r2SCAN predicts that a W-for-Ta substitution (W_Ta) (3-fold site) in ordered Ta0.5Nb0.5N (space group P-6, No. 174) (16.7% W) has a N(E) within ~0.4 eV of EF of 0.176 states/eV per atom. r2SCAN predicts that a (10-10) slab of palladium platinum telluride (Pd3PtTe4) (space group P-3m1, No. 164) (10.8 Å film) (remark: doubtful) has a N(E) within ~0.2 eV of EF of 0.461 states/eV per atom.